Simulation summary

indium gallium aluminum nitride In4GaAlN6 [P3m1], neutral nitrogen vacancy (site 4 of 6), 36-atom supercell, referenced to the pure elements
functional: SevenNet-0 (machine-learned potential)
formation energy: 1.8 eV